DFT results

C40 niobium disilicide
functional: RPBE
relaxed volume difference with respect to the rev-vdW-DF2 value: 1.6 %